Relaxed structures from a DFT study of these cases:
- bulk wurtzite Al0.67Sc0.33N; ordered alloy with zigzag chains of the rarer cation, stress-free
- bulk hcp Ru; stress-free
- a shorted capacitor of wurtzite Al0.67Sc0.33N (0001) between Ru(0001) electrodes; 8 cation planes thick, ordered alloy with zigzag chains of the rarer cation, hcp Ru strained to fit the film, abrupt single-domain model

They can include metastable forms, forms that only their symmetry keeps from distorting, and reference structures, such as a clean host or a free molecule. Many lattices were held, and may come from another functional. Learned potentials proposed many of the starting structures, and made any amorphous part.

A periodic stack of film and electrode (48 Al, 81 N, 78 Ru and 24 Sc atoms), relaxed in r2SCAN+rVV10 with its third lattice vector free:
231
Lattice="0 9.8101 0 -8.4546 4.9051 0 -1.0193 -0.9108 33.7473" pbc="T T T"
Al -8.42 11.454 0.021
Al -5.664 13.066 0.007
N -2.692 1.84 1.792
N -5.514 6.681 1.77
N -8.313 7.934 1.794
N -2.76 8.014 1.814
N -5.541 3.134 1.883
N -8.367 11.574 1.9
N -2.93 4.92 2.027
N -5.783 9.798 2.069
N -0.195 9.781 2.065
Sc -6.543 4.907 2.334
Sc -0.832 4.856 2.341
Sc -3.679 9.837 2.318
Al -3.755 3.25 2.448
Al -6.557 8.098 2.447
Al -0.948 1.665 2.465
Al -3.767 6.575 2.453
Al -0.981 8.095 2.463
Al -6.583 11.491 2.475
N -1.027 1.778 4.33
N -3.831 3.125 4.324
N -3.857 6.679 4.322
N -6.66 7.995 4.315
N -1.046 7.999 4.335
N -6.653 11.583 4.347
N -6.438 4.895 4.495
N -0.772 4.879 4.498
N -3.597 9.811 4.482
Sc -8.529 4.883 4.835
Sc -2.863 4.904 4.839
Sc -5.69 9.792 4.821
Al -2.803 1.677 4.94
Al -5.616 3.224 4.93
Al -5.627 6.562 4.944
Al -8.43 8.11 4.944
Al -2.818 8.125 4.935
Al -8.438 11.472 4.931
N -2.73 1.774 6.815
N -5.546 3.12 6.812
N -5.551 6.669 6.819
N -8.359 8.013 6.818
N -2.74 8.023 6.812
N -8.368 11.578 6.812
N -8.604 4.891 6.99
N -2.958 4.899 6.987
N -5.775 9.797 6.978
Sc -6.52 4.891 7.345
Sc -0.873 4.892 7.338
Sc -3.696 9.804 7.345
Al -0.95 1.666 7.422
Al -3.768 3.222 7.42
Al -3.769 6.574 7.422
Al -6.58 8.124 7.424
Al -0.956 8.117 7.418
Al -6.583 11.475 7.412
N -1.025 1.766 9.302
N -3.844 3.118 9.299
N -3.843 6.674 9.299
N -6.656 8.03 9.303
N -1.026 8.017 9.298
N -6.659 11.57 9.295
N -6.437 4.894 9.503
N -0.803 4.893 9.481
N -3.613 9.8 9.494
Sc -8.527 4.89 9.845
Sc -2.886 4.897 9.843
Al -2.806 1.673 9.911
Al -5.623 3.206 9.91
Al -5.62 6.58 9.909
Al -8.442 8.122 9.902
Al -2.803 8.117 9.913
Sc -5.693 9.801 9.862
Al -8.442 11.474 9.903
N -2.73 1.777 11.785
N -5.547 3.099 11.786
N -5.54 6.686 11.781
N -8.368 8.026 11.774
N -2.721 8.018 11.788
N -8.365 11.566 11.778
N -8.601 4.888 12.011
N -2.975 4.902 12.005
N -5.756 9.795 12.033
Sc -6.486 4.896 12.298
Sc -0.879 4.892 12.338
Al -0.953 1.687 12.394
Al -3.776 3.208 12.413
Al -3.774 6.597 12.419
Al -6.598 8.104 12.4
Al -0.948 8.09 12.412
Sc -3.649 9.799 12.351
Al -6.598 11.483 12.412
N -1.037 1.795 14.259
N -3.862 3.103 14.288
N -3.856 6.725 14.298
N -6.698 7.992 14.266
N -1.02 7.974 14.287
N -6.692 11.578 14.286
N -6.397 4.896 14.434
N -0.822 4.888 14.484
N -3.557 9.8 14.532
Sc -8.513 4.895 14.694
Sc -5.697 9.774 14.701
Sc -2.922 4.918 14.792
Al -2.783 1.701 14.914
Al -5.645 3.207 14.886
Al -5.637 6.582 14.905
Al -8.462 8.121 14.907
Al -8.453 11.447 14.944
Al -2.761 8.107 14.956
N -2.712 1.845 16.801
N -5.603 3.09 16.762
N -8.612 4.893 16.763
N -5.598 6.693 16.785
N -8.411 8.02 16.782
N -5.779 9.738 16.772
N -3.071 4.965 16.919
N -2.652 8.013 16.877
N -8.373 11.503 16.854
Sc -3.717 9.819 17.183
Al -3.82 3.274 17.333
Sc -6.572 4.89 17.3
Al -6.628 8.163 17.345
Al -6.547 11.369 17.295
Al -0.921 1.608 17.354
Sc -1.007 4.84 17.366
Al -3.83 6.64 17.43
Al -0.817 8.156 17.403
N -4.126 3.278 19.193
N -3.508 10.27 19.204
N -6.306 11.146 19.159
N -0.678 1.354 19.265
N -6.32 5.361 19.342
N -4.228 7.26 19.279
N -6.939 8.19 19.259
N -8.509 13.228 19.254
N -1.261 4.099 19.367
Ru -4.673 11.495 20.349
Ru -7.968 5.059 20.431
Ru -2.136 0.917 20.548
Ru -5.903 6.96 20.467
Ru -8.534 7.755 20.458
Ru -3.919 8.871 20.522
Ru -6.59 9.69 20.513
Ru -7.277 12.167 20.517
Ru -2.778 3.6 20.585
Ru -5.233 4.258 20.557
Ru -1.381 8.032 20.647
Ru -0.814 5.471 20.655
Ru -3.307 6.259 20.659
Ru -3.112 2.071 22.704
Ru -5.77 2.818 22.692
Ru -1.135 3.94 22.743
Ru -3.781 4.694 22.708
Ru -6.431 5.463 22.683
Ru -8.952 6.242 22.692
Ru -4.451 7.314 22.744
Ru -7.027 8.065 22.693
Ru -2.502 9.226 22.694
Ru -5.082 9.956 22.685
Ru -7.678 10.756 22.69
Ru -8.354 13.417 22.728
Ru -1.824 6.587 22.758
Ru -4.655 1.686 24.743
Ru -2.044 0.933 24.812
Ru -2.696 3.574 24.812
Ru -5.311 4.327 24.812
Ru -7.913 5.084 24.834
Ru -5.959 6.959 24.832
Ru -8.547 7.717 24.831
Ru -3.997 8.855 24.802
Ru -6.607 9.604 24.812
Ru -7.263 12.247 24.8
Ru -3.347 6.206 24.854
Ru -1.399 8.105 24.853
Ru -9.196 10.358 24.863
Ru -3.152 2.052 26.935
Ru -5.735 2.786 26.944
Ru -3.789 4.676 26.936
Ru -6.402 5.438 26.944
Ru -4.423 7.345 26.942
Ru -2.484 9.228 26.935
Ru -5.091 9.978 26.943
Ru -1.196 3.955 26.97
Ru -8.992 6.214 26.963
Ru -1.813 6.585 26.968
Ru -7.053 8.109 26.957
Ru -7.675 10.732 26.951
Ru -8.337 13.364 26.971
Ru -5.311 4.293 29.035
Ru -3.323 6.239 29.043
Ru -5.956 6.975 29.006
Ru -2.045 0.938 29.055
Ru -4.654 1.665 29.094
Ru -2.709 3.568 29.096
Ru -7.923 5.084 29.079
Ru -8.585 7.733 29.092
Ru -1.365 8.104 29.12
Ru -3.992 8.861 29.065
Ru -6.609 9.609 29.101
Ru -9.205 10.361 29.123
Ru -7.242 12.234 29.113
Ru -3.848 4.808 31.035
Ru -6.321 5.457 31.009
Ru -4.472 7.321 31.032
Ru -3.127 2.003 31.116
Ru -5.625 2.748 31.142
Ru -7.095 7.986 31.084
Ru -2.456 9.299 31.081
Ru -8.193 3.618 31.2
Ru -1.307 3.974 31.223
Ru -8.986 6.237 31.216
Ru -1.855 6.666 31.157
Ru -5.051 9.879 31.161
Ru -7.687 10.727 31.184
N -4.885 5.787 32.849
N -2.087 0.885 32.898
N -7.691 7.054 32.955
N -4.908 2.298 33.129
N -2.079 7.02 33.194
N -7.671 10.688 33.244
N -7.572 3.962 33.418
N -1.713 3.96 33.429
N -4.655 8.949 33.41
Sc -3.822 4.005 33.607
Sc -6.737 8.909 33.64
Sc -1.174 8.853 33.648
Al -3.866 0.813 33.673
Al -6.68 5.61 33.66
Al -9.441 7.198 33.689
Al -3.86 7.232 33.692

A periodic stack of film and electrode (48 Al, 81 N, 78 Ru and 24 Sc atoms), relaxed in r2SCAN+rVV10 with its third lattice vector free:
231
Lattice="0 9.8101 0 -8.4546 4.9051 0 -1.9734 2.472 33.9455" pbc="T T T"
Al -0.017 3.302 0.046
Al -2.799 8.189 0.019
N -3.678 9.783 0.018
Al -3.003 11.451 0.071
N -5.544 6.761 1.797
N -8.353 7.919 1.837
N -5.564 12.767 1.829
N -2.697 1.801 1.883
N -3.115 4.872 1.932
N -2.769 7.933 1.886
N -5.877 9.76 1.915
N -8.38 11.515 1.863
N -0.148 9.769 2.073
Sc -0.999 4.846 2.211
Sc -6.495 4.857 2.211
Sc -3.767 9.754 2.24
Al -3.808 3.191 2.435
Al -0.967 8.08 2.382
Al -0.949 1.61 2.479
Al -3.813 6.537 2.454
Al -6.607 8.121 2.453
Al -6.632 11.392 2.453
N -1.04 1.727 4.343
N -3.867 3.078 4.316
N -3.881 6.63 4.329
N -6.686 7.992 4.323
N -1.05 7.968 4.294
N -6.684 11.518 4.33
N -0.852 4.842 4.491
N -6.432 4.852 4.508
N -3.652 9.763 4.522
Sc -8.518 14.644 4.742
Sc -2.92 4.855 4.826
Sc -5.716 9.759 4.85
Al -5.655 6.534 4.902
Al -8.473 8.092 4.898
Al -2.826 8.083 4.873
Al -8.482 11.42 4.871
Al -2.83 11.436 4.889
Al -5.648 12.98 4.889
N -5.575 6.644 6.787
N -8.387 7.986 6.785
N -2.748 7.972 6.77
N -8.393 11.531 6.769
N -2.749 11.546 6.78
N -5.571 12.873 6.78
N -2.995 4.854 7.006
N -5.799 9.758 7.017
N -8.616 14.66 6.975
Sc -6.531 4.851 7.238
Al -0.968 1.626 7.348
Sc -0.901 4.854 7.264
Al -0.972 8.075 7.347
Sc -3.698 9.757 7.25
Al -3.798 3.165 7.367
Al -3.797 6.543 7.363
Al -6.616 8.076 7.373
Al -6.619 11.442 7.362
N -1.049 1.728 9.241
N -3.875 6.643 9.249
N -1.054 7.975 9.239
N -6.696 11.544 9.247
N -3.873 3.067 9.253
N -6.693 7.978 9.254
N -3.636 9.76 9.448
N -6.453 4.855 9.45
N -0.826 4.852 9.462
Sc -2.919 4.857 9.716
Sc -5.728 9.761 9.709
Sc -8.543 14.661 9.712
Al -5.651 6.539 9.828
Al -8.467 8.073 9.83
Al -2.829 8.08 9.824
Al -8.47 11.442 9.828
Al -2.825 11.438 9.823
Al -5.652 12.981 9.825
N -5.573 6.645 11.712
N -8.387 7.971 11.714
N -2.755 7.982 11.707
N -8.393 11.543 11.71
N -2.749 11.54 11.706
N -5.574 12.877 11.708
N -2.993 4.859 11.938
N -5.813 9.759 11.933
N -8.617 14.662 11.934
Sc -6.517 4.857 12.18
Sc -0.888 4.85 12.175
Sc -3.718 9.762 12.184
Al -0.978 1.635 12.297
Al -3.799 3.161 12.286
Al -3.802 6.553 12.297
Al -6.617 8.075 12.309
Al -0.983 8.071 12.294
Al -6.62 11.445 12.298
N -1.06 1.744 14.182
N -3.882 3.049 14.164
N -3.885 6.668 14.182
N -6.697 7.968 14.207
N -1.07 7.959 14.174
N -6.704 11.556 14.183
N -6.421 4.866 14.397
N -9.258 9.745 14.387
N -3.648 9.767 14.387
Sc -2.919 4.855 14.565
Sc -5.742 9.769 14.641
Sc -8.537 14.659 14.586
Al -5.639 6.546 14.792
Al -8.471 8.069 14.787
Al -2.836 8.092 14.775
Al -8.479 11.436 14.77
Al -2.834 11.442 14.765
Al -5.643 12.981 14.764
N -3.03 4.856 16.679
N -5.56 6.664 16.727
N -8.397 7.954 16.717
N -2.763 8.002 16.667
N -8.42 11.533 16.661
N -2.753 11.558 16.657
N -5.572 12.856 16.656
N -8.618 14.661 16.695
N -5.857 9.766 16.838
Sc -6.554 4.837 17.119
Sc -9.438 9.749 17.121
Al -3.783 3.213 17.239
Al -9.421 6.468 17.24
Al -3.753 6.513 17.237
Sc -3.758 9.791 17.163
Al -9.418 13.027 17.233
Al -6.617 8.107 17.28
Al -6.642 11.426 17.262
Ru -5.469 6.95 19.626
Ru -8.138 7.762 19.643
Ru -6.105 9.682 19.561
Ru -2.265 3.584 19.756
Ru -4.812 4.339 19.754
Ru -2.867 6.234 19.764
Ru -3.489 8.86 19.771
Ru -8.747 10.44 19.767
Ru -1.594 10.767 19.775
Ru -4.183 11.573 19.752
Ru -6.795 12.319 19.754
Ru -9.396 13.043 19.825
Ru -7.48 14.891 19.763
Ru -6.576 8.134 21.708
Ru -3.325 4.736 21.818
Ru -5.944 5.505 21.775
Ru -8.534 6.266 21.809
Ru -1.366 6.615 21.848
Ru -3.99 7.357 21.816
Ru -9.156 8.888 21.782
Ru -4.629 9.99 21.773
Ru -7.199 10.77 21.806
Ru -2.672 11.896 21.81
Ru -5.283 12.655 21.814
Ru -2.029 9.259 21.87
Ru -7.871 13.419 21.866
Ru -2.226 3.606 23.921
Ru -4.85 4.372 23.92
Ru -2.887 6.249 23.933
Ru -5.511 7.016 23.918
Ru -8.084 7.765 23.923
Ru -3.548 8.893 23.925
Ru -6.142 9.631 23.909
Ru -8.731 10.392 23.921
Ru -1.575 10.783 23.942
Ru -4.194 11.524 23.913
Ru -6.794 12.28 23.931
Ru -7.448 14.937 23.937
Ru -9.386 13.048 23.955
Ru -3.336 4.732 26.035
Ru -6.567 8.131 26.042
Ru -4.634 10.029 26.033
Ru -9.818 11.519 26.017
Ru -5.27 12.669 26.037
Ru -5.918 5.502 26.052
Ru -8.528 6.247 26.096
Ru -3.98 7.37 26.056
Ru -9.162 8.881 26.073
Ru -2.02 9.255 26.074
Ru -7.217 10.754 26.061
Ru -2.685 11.901 26.062
Ru -7.869 13.416 26.093
Ru -2.878 6.248 28.139
Ru -8.737 10.419 28.148
Ru -4.213 11.543 28.141
Ru -2.232 3.599 28.152
Ru -4.884 4.375 28.231
Ru -5.487 6.978 28.193
Ru -8.085 7.75 28.188
Ru -3.559 8.897 28.151
Ru -6.146 9.652 28.214
Ru -6.761 12.263 28.165
Ru -9.402 13.011 28.186
Ru -7.402 14.955 28.201
Ru -10.041 15.666 28.192
Ru -9.818 11.42 30.241
Ru -3.867 7.386 30.269
Ru -6.572 8.187 30.321
Ru -1.923 9.225 30.323
Ru -2.604 11.953 30.266
Ru -5.324 12.703 30.323
Ru -7.934 13.507 30.264
Ru -3.348 4.779 30.373
Ru -5.936 5.49 30.449
Ru -9.146 8.825 30.351
Ru -4.579 10.038 30.39
Ru -8.655 6.221 30.452
Ru -7.257 10.756 30.453
N -5.428 7.081 31.395
N -4.12 11.648 31.41
N -3.412 8.861 31.47
N -6.871 12.426 31.503
N -9.691 7.459 31.642
N -6.084 9.572 31.721
N -8.851 10.384 31.703
N -8.911 14.397 31.773
N -3.228 4.547 32.075
N -5.986 9.382 33.065
N -8.79 10.395 33.094
N -8.819 14.171 33.111
N -5.911 5.447 33.231
N -3.119 4.306 33.286
Sc -4.929 7.298 33.561
N -3.019 10.51 33.589
Sc -7.597 12.297 33.624
Sc -1.966 12.169 33.719
N -2.897 7.307 33.828
N -8.359 7.337 33.923
Al -7.68 9.01 33.918
Al -2.128 8.988 33.937
Al -7.595 15.498 33.916
